{"formula": "CaN2Nb(10-14) surface", "sg": "R-3m", "xc": "DFT-r2SCAN", "r2SCAN E_ads(NH3, molecular) [eV]": -0.61}
{"formula": "Sc5Se4S", "sg": "R-3m", "case": "(10-110) surface", "xc": "DFT-r2SCAN", "r2SCAN E_ads(NH3, molecular) [eV]": -0.98}
{"formula": "DyGa(010) surface", "sg": "Cmcm", "xc": "DFT-r2SCAN", "r2SCAN E_ads(NH3, molecular) [eV]": -0.95}